Calculated properties

CO* on Si-terminated NiSi₂(111) precovered with 15.6 Si*/nm², 1.15 nm² surface supercell
functional: rev-vdW-DF2
intramolecular C–O bond length of the adsorbed species: 1.14 angstrom

In_Al defect near the interface between amorphous Al₂O₃ and the amorphous In₃GaZn₂O₈ beneath it, 4-coordinated site (all O) in amorphous Al₂O₃, 2.0 Å away from interface 2
functional: hybrid DFT (HSE06)
remark: one site in one model; shallow levels aren't counted
thermodynamically stable charge state for all Fermi levels in the gap of amorphous In₃GaZn₂O₈: 0.00 e

F/Nb(110) with 26.1 F atoms nm⁻² adsorbed on the originally clean surface, surface unit cell of 0.92 nm²
functional: rev-vdW-DF2//r2SCAN+rVV10
remark: a rebuilt layer, which a real surface needn't reach; r2SCAN+rVV10 missed its lab check on level shifts
Φ: 5.54 eV
work function change relative to the unmodified surface: 0.82 eV

clean α-Al₂O₃(0001) slab, surface Al atom (bonded to 3 O, and to P of the adsorbate; 0.2 Å above the adsorbate-free surface's top heavy atom) beside intact adsorbed PCl3, surface coverage 0.73 nm⁻²
functional: r2SCAN+rVV10
remark: at best metastable, as a reacted form is lower
Al–O bond length: 1.70 angstrom
Al–P(ads) bond length: 2.50 angstrom

the reaction AlH(CH3)2* → Al(CH3)2* + H* on Al-terminated θ-CuAl2(001) precovered with 3.8 (Cp) per nm², 1.83 nm² cell
functional: rev-vdW-DF2
remark: this method puts whole depositions too far uphill; the surface itself rearranges; an adsorbed state may be short-lived; the search may have missed a lower arrangement of the layer
reaction energy relative to isolated adsorbed species, without coadsorbate interactions: 0.25 eV

alpha-quartz SiO₂, Sn_Si–Al_Si, total magnetic moment 2 μB for q = +1 and 1 μB for q = 0, metastable configuration at q = 0
functional: DD-r2SCAN
remark: from an extrapolated curve; such barriers missed their lab check, and real ones can be far lower
E_b,p (classical, CC diagram, q = 0 before capture): 0.04 eV

one adsorbed C atom on the bare (110) surface of GaAs
functional: rev-vdW-DF2
remark: not checked against measurements; the adatom is metastable, as it's lower once it enters or rearranges the surface
E_ads (vs. isolated atom, negative = bound): -4.174 eV

gaseous AlCl2(OtBu), name: (tert-butoxo)dichloroaluminium
functional: binary-encounter-Bethe (BEB) theory on Hartree-Fock orbitals with an ωB97M-V threshold
remark: this method missed its lab check
maximum total EI cross section: 20.1 Å²

amorphous SiO₂ with an orthorhombic Hf₀.₅Zr₀.₅O₂(100) overlayer, O atom (bonded to 2 Si at 1.56 to 1.71 Å with an angle of 134°; 1.8 Å from the defect's centre; 5.9 Å into the amorphous SiO2 from the other interface) at an O vacancy (charge +2; 5.8 Å into the amorphous SiO2 from the interface) in a stack
functional: HSE06 ΔSCF
remark: atoms' shifts narrowly missed their lab check; one small model of the interface; the alloy is an ordered stand-in
O 1s core-level shift relative to the same atom in the defect-free structure: 2.91 eV

Mo-decorated Σ7(321)/[1̄11] STGB in fcc-Rh, with 1.23 solute atoms per square nanometre
functional: DFT (r2SCAN)
remark: this method missed its lab check; the solute's site lies off the boundary plane
strongest-binding-site segregation energy, relative to the most stable site in bulk Rh (negative if bound): -0.02 eV

monoclinic HfO₂, Y_Hf–C_O, charge 0, spin 1/2, on the O site with 3 Hf at a mean 2.08 Å, about C1 symmetry, nucleus: Hf with 7 O at 2.04 to 2.24 Å, 3.15 Å from the atom with the most spin
functional: r2SCAN on HSE06 geometries
remark: the isotropic part lacks core polarization
¹⁷⁷Hf isotropic hyperfine parameter a_iso: 24.3 MHz
¹⁷⁷Hf anisotropic hyperfine parameter b (A∥ = a + 2b): 1.56 MHz

the Σ3 (110) twist grain boundary in fcc Au
functional: r2SCAN + Landauer transport
remark: this method missed its lab check
area-normalized resistance: 0.286 fΩ m²
mean reflection coefficient for electrons: 20.5 %
Landauer conductance per unit area: 0.7176 ×10¹⁵ S/m²

gas-phase ligand exchange between IrCl₃ and Al(C₂H₅)₃ to form Ir(C₂H₅)Cl₂ and Al(C₂H₅)₂Cl
functional: ωB97X-D3(BJ)
d(Al–Cl) of the new bond in the second product: 2.11 angstrom
Mayer bond index for the Al-Cl bond formed in the second product: 1.14
partial atomic charge of aluminum in the second product (Hirshfeld method): 0.56 e

gaseous SiCl3(Me-amd), name: trichloro(N,N'-dimethylacetamidinato)silane
functional: binary-encounter-Bethe (BEB) theory on Hartree-Fock orbitals with an ωB97M-V threshold
remark: this method missed its lab check
maximum total EI cross section: 25.0 Å²

diffusion of Zr along the Σ9 (221)[11̄0] symmetric tilt grain boundary of fcc Cu
functional: DFT-PBEsol
remark: the same calculation in r2SCAN missed its lab check
Q ∥ [11̄0] (incl. any defect formation): 0.99 eV

bare Ta(110), ordered monolayer of the phosphonic acid C7H9O3P (R-PO(OH)2 → RPO3H* + ½ H2, R = benzyl), 4.35 molecules per nm², 2 per cell
functional: optB88-vdW on rev-vdW-DF2 geometries
remark: not checked against measurements
ΔE_rxn per molecule (vs uncoated surface + gas, negative if favourable): -3.70 eV